{"compound": "AgCu3O2", "space_group": "R-3m", "method": "SevenNet-0 (machine-learned potential)", "modulus of rigidity (Hill average) [GPa]": 11.28, "Hill Young's modulus EH [GPa]": 32.28, "C11 [GPa]": 93.82, "C12 [GPa]": 53.53, "C13 [GPa]": 74.44, "C33 [GPa]": 147.3}